Calculated properties

Crystal	Space group	Case	Theory	Result
NiCuAl₂	P2/m, monoclinic	Zn incorporated on the Al sublattice (next to 6 Al, 2 Cu and 4 Ni), 1 in every 16 substituted	MACE-MPA-0 (machine-learned potential)	substitution energy E_sub 0.34 eV
Sn₂Pt₂S₇Se	Cm, monoclinic	2D form, 2-layer	r2SCAN+D3(BJ)	electron effective mass m* 0.78 m0
lithium chloride	-	(101̄0)-oriented slab, approximately 14 Å thick, with I on the outermost Cl sites	HSE06@PBE	E_vac − E_CBM 1.97 eV
magnesium plumbide	Fm3̄m, cubic	Al incorporated on the Pb sublattice, 12.5% Al-doped	r²SCAN	lattice parameter a 6.800 Å; average bond length at the dopant site (8 nearest neighbors) 2.846 Å; relative change in mean atomic volume -1.001 %
ScAg₂	-	(001)-oriented slab, approximately 14 Å thick, with Zn on the outermost Ag sites	PBE	⟨dNN⟩ 2.914 Å; separation of the outermost nuclei along the surface normal 11.89 Å; distance from a substituent to the closest unsubstituted atom of the slab 2.888 Å
Bi₅SbNi₆	R32, rhombohedral	-	PBE	N(E) within ~0.4 eV of EF 0.607 states/eV per atom
WMoAl₁₀	P312, trigonal	Sn incorporated on the Al sublattice (site 3 of 5), 1 in every 30 substituted	PBE	N(E) within ~0.4 eV of EF 0.205 states/eV per atom
α-tin monoxide	P4/nmm, tetragonal	neutral O vacancy defect, O-rich environment, 32 atoms per supercell	rev-vdW-DF2	energy of formation 4.10 eV